Calculated properties

We ran r²SCAN on MgBeGe2P4 (I-4) and found that its energy of formation is -0.3 eV per atom.
When orthorhombic Mg5Ag6In intermetallic (Immm, #71) is calculated with HSE06, the energy of formation is -0.2 eV per atom.
When Cu4CoAl5 (P4/mmm) is calculated with PBEsol, the energy of formation is -0.3 eV per atom.
We ran PBEsol on Zr3Ti3Ir2 (R32) and found that its energy of formation is -0.5 eV per atom.
We ran optB88-vdW on PuRhGa (P-62m) (remark: not the ground state; doubtful: it includes the strain energy of another functional's geometry) and found that its energy of formation is -0.7 eV per atom.
We ran rev-vdW-DF2 on Ge6PbTe8 (R-3) and found that its energy of formation is 0.0 eV per atom.
When orthorhombic lead zinc mercury telluride (Pb2ZnHgTe4) (Cmmm, #65) is calculated with r²SCAN, the energy of formation is -0.3 eV per atom.
When tetragonal rubidium calcium magnesium antimonide (Rb2CaMgSb2) (P-4m2, #115) is calculated with LDA, the energy of formation is -0.7 eV per atom.
When monoclinic C5H13Cl3N2Cd (P2_1, #4) is calculated with r²SCAN+D3(BJ), the energy of formation is -0.4 eV per atom.
We ran r²SCAN+D3(BJ) on monoclinic C2F6Se (P2_1/m, #11) (remark: doubtful: it includes the strain energy of another functional's geometry) and found that its energy of formation is -1.3 eV per atom.
When tetragonal copper bismuth indium selenide (Cu2BiInSe4) (I-42m, #121) is calculated with MACE-MPA-0 (machine-learned potential), the energy of formation is -0.3 eV per atom.
When trigonal CsGeBiCl6 (P312, #149) is calculated with PET-OMAD-S (machine-learned potential), the energy of formation is -1.2 eV per atom.
When CdBe2HgSe4 (I-42m) is calculated with r²SCAN, the energy of formation is -0.6 eV per atom.
When GaVO4 (I41/amd) is calculated with AM05 (remark: doubtful: it includes the strain energy of another functional's geometry), the energy of formation is -2.0 eV per atom.
We ran PET-MAD-S 1.6 (machine-learned potential) on orthorhombic Al7GaP2As6 (Pmm2, #25) and found that its energy of formation is -0.6 eV per atom.
When tetragonal AgIn3N2Se2 (P-4m2, #115) is calculated with PBEsol, the energy of formation is -0.1 eV per atom.
When cubic BaBi2 intermetallic (Fd-3m, #227) is calculated with r²SCAN, the energy of formation is -0.6 eV per atom.
When tetragonal NaAlSiSe4 (I-4, #82) is calculated with HSE06, the energy of formation is -0.9 eV per atom.
When tetragonal Y2Sn intermetallic (P4/nmm, #129) is calculated with SCAN (remark: doubtful: it includes the strain energy of another functional's geometry), the energy of formation is -0.7 eV per atom.
We ran RPA@r²SCAN on Nb4RuAlC2 (P-6m2) and found that its energy of formation is -0.5 eV per atom.
We ran r²SCAN on trigonal barium calcium mercury arsenide (BaCaHg2As2) (P-3m1, #164) and found that its energy of formation is -0.7 eV per atom.
When ReMo2PtSe8 (P2/m) is calculated with r²SCAN+rVV10, the energy of formation is -0.3 eV per atom.
We ran r²SCAN on monoclinic ruthenium silicide (Ru3Si4) (C2/m, #12) and found that its energy of formation is -0.4 eV per atom.
When rhombohedral barium lanthanum tin oxide (BaLa2SnO6) (R-3, #148) is calculated with HSE06, the energy of formation is -2.8 eV per atom.
We ran PBEsol on rhombohedral barium aluminum titanium oxide (BaAl2TiO6) (R32, #155) and found that its energy of formation is -2.8 eV per atom.
When tetragonal neptunium gold silicide (NpAu2Si2) (I4/mmm, #139) is calculated with PBEsol, the energy of formation is -0.2 eV per atom.
We ran r²SCAN on trigonal strontium calcium telluride (SrCa2Te3) (P-3m1, #164) and found that its energy of formation is -2.0 eV per atom.
We ran vdW-DF3-opt1 on Pt2Si (Fm-3m) and found that its energy of formation is -0.7 eV per atom. Experimentally, Pt2Si (I4/mmm) has a formation enthalpy of -213 kJ/mol, or -0.737 eV/atom (298 K).
We ran MS-B86bl on tetragonal potassium calcium iodide (K2CaI4) (I4/mmm, #139) and found that its energy of formation is -1.6 eV per atom.
When tetragonal Pd2NiGa intermetallic (P4/mmm, #123) is calculated with LDA, the energy of formation is -0.4 eV per atom.
When Au2InSeS2 (Cc) is calculated with PET-OMAD-S (machine-learned potential), the energy of formation is -0.2 eV per atom.
When tetragonal iridium nickel silicide (IrNi2Si6) (I4/mmm, #139) is calculated with r²SCAN, the energy of formation is -0.4 eV per atom.